Task: estimate the r2SCAN+rVV10 result for PtNbMoS6 in P3m1.
Answer: average volume per atom 19 A^3/atom